According to r2SCAN, Pt2Sn3 (P63/mmc) has a wavelength (dip in reflectance) of 580 nm and a reflectance (dip in reflectance) of 57 %.